{"formula": "clinoenstatite-type magnesium metagermanate", "xc": "r2SCAN meta-GGA", "density [g/cm³]": 4.43, "cohesive energy [eV/atom]": 5.17, "lab value": "MgGeO3 (ilmenite, R-3): density 4.97 g/cm³"}
{"formula": "monoclinic SrBiO₃", "xc": "r2SCAN meta-GGA", "density [g/cm³]": 7.38, "energy above competing phases [meV/atom]": -4, "cohesive energy [eV/atom]": 4.49}